Within r2SCAN+D3(BJ), a two-dimensional crystal of Sn3GeS4Se4 (Pm, #6) (2-layer-thick film) is found to have a cleaving energy of 0.31 J/m2. Within rVV10, a two-dimensional crystal of Pd2S3 (palladium sulfide) (Pmmn, #59) (2-layer-thick film) is found to have a cleaving energy of 0.33 J/m2. A sheet of Sb2SeTe2 (P21/m) (3 layers) was studied in PET-MAD-S 1.6+D3(BJ) (machine-learned potential), where its cleaving energy equals 0.32 J/m2. A two-dimensional crystal of ZnIn2Se4 (zinc indium selenide) (P3m1, #156) (2-layer-thick film) was studied in rVV10, where its cleaving energy equals 0.56 J/m2. A two-dimensional crystal of PtPdTe3S (P3m1, #156) (layer number N = 1) was studied in rev-vdW-DF2, where its cleaving energy equals 0.87 J/m2. A sheet of Zr2Sn3Se10 (C2/m) (2 layers) was studied in rVV10, where its cleaving energy equals 0.41 J/m2. A two-dimensional crystal of CuRuBr6 (copper ruthenium bromide) (C2/m, #12) (layer number N = 1) was studied in r2SCAN+D3(BJ) (remark: doubtful), where its cleaving energy equals 0.25 J/m2. A two-dimensional crystal of ScAgP2Se6 (P-31c, #163) (layer number N = 1) was studied in r2SCAN+D3(BJ)-ATM, where its cleaving energy equals 0.24 J/m2. Within PET-OMAD-S+D3(BJ) (machine-learned potential), a two-dimensional crystal of AuAlClBr3 (P1, #1) (2-layer-thick film) is found to have a cleaving energy of 0.30 J/m2. A sheet of SnAu2F8 (P-1) (2 layers) was studied in SevenNet-l3i5+D3(BJ) (machine-learned potential), where its cleaving energy equals 0.24 J/m2. A sheet of TiS2I2 (C2/m) (2 layers) was studied in rVV10, where its cleaving energy equals 0.29 J/m2. Within r2SCAN+rVV10, a two-dimensional crystal of V3CrSe8 (vanadium chromium selenide) (R-3m, #166) (2-layer-thick film) is found to have a cleaving energy of 0.36 J/m2. A sheet of Na2H6PtO6 (P-3) (1 layer) was studied in r2SCAN+D3(BJ), where its cleaving energy equals 0.62 J/m2. A two-dimensional crystal of HfP2O6F2 (P-3m1, #164) (3-layer-thick film) was studied in HSE06+D3, where its cleaving energy equals 0.20 J/m2. A two-dimensional crystal of Nb2Te (niobium telluride) (P4/nmm, #129) (layer number N = 1) was studied in r2SCAN+D3(BJ), where its cleaving energy equals 0.67 J/m2. A two-dimensional crystal of P (P-3m1, #164) (2-layer-thick film) was studied in r2SCAN+D3(BJ), where its cleaving energy equals 0.30 J/m2. Within r2SCAN+D3(BJ), a two-dimensional crystal of CuZnBi intermetallic (Cmcm, #63) (2-layer-thick film) (remark: doubtful: the k-mesh, or the interpolation on it, may be too coarse) is found to have a cleaving energy of 0.45 J/m2. Within PET-MAD-S 1.6+D3(BJ) (machine-learned potential), a two-dimensional crystal of USb2O6 (C2/m, #12) (2-layer-thick film) is found to have a cleaving energy of 0.55 J/m2. A two-dimensional crystal of Mn2CoO6 (manganese cobalt oxide) (C2/m, #12) (2-layer-thick film) was studied in rVV10 (remark: not the ground state), where its cleaving energy equals 0.45 J/m2. Within r2SCAN+rVV10, a two-dimensional crystal of V3S2 (vanadium sulfide) (I4/mmm, #139) (2-layer-thick film) is found to have a cleaving energy of 0.53 J/m2. A two-dimensional crystal of SbS2 (C2/m, #12) (layer number N = 1) was studied in r2SCAN+D3(BJ), where its cleaving energy equals 0.39 J/m2. A two-dimensional crystal of ordered WS1.5Te0.5 (P2/m, #10) (layer number N = 1) was studied in PET-OMat-S+D3(BJ) (machine-learned potential), where its cleaving energy equals 0.55 J/m2. Within DFT-LDA, a sheet of Bi3Se4 (R-3m) (2 layers) is found to have a cleaving energy of 0.29 J/m2. A two-dimensional crystal of HBiSe2O6 (Cmc2_1, #36) (3-layer-thick film) was studied in SevenNet-l3i5+D3(BJ) (machine-learned potential), where its cleaving energy equals 0.16 J/m2. Within rVV10, a two-dimensional crystal of CaThI6 (calcium thorium iodide) (C2/m, #12) (3-layer-thick film) is found to have a cleaving energy of 0.27 J/m2. Within r2SCAN+rVV10, a two-dimensional crystal of MnS2O6F2 (P-3, #147) (2-layer-thick film) is found to have a cleaving energy of 0.20 J/m2. A sheet of Ta2WMoO11 (R3m) (1 layer) was studied in r2SCAN+rVV10, where its cleaving energy equals 0.55 J/m2. Within SevenNet-l3i5+D3(BJ) (machine-learned potential), a two-dimensional crystal of IrSF (P3m1, #156) (layer number N = 1) is found to have a cleaving energy of 0.43 J/m2. Within rVV10, a two-dimensional crystal of Sb2STe2 (R-3m, #166) (2-layer-thick film) is found to have a cleaving energy of 0.43 J/m2. A two-dimensional crystal of Ga2S2Te (R-3m, #166) (layer number N = 1) was studied in DFT-LDA, where its cleaving energy equals 0.23 J/m2. A two-dimensional crystal of Li2SeI6 (R-3, #148) (layer number N = 1) was studied in HSE06+D3, where its cleaving energy equals 0.14 J/m2. A sheet of HfMoSn3Se10 (Cm) (1 layer) was studied in r2SCAN+rVV10, where its cleaving energy equals 0.30 J/m2.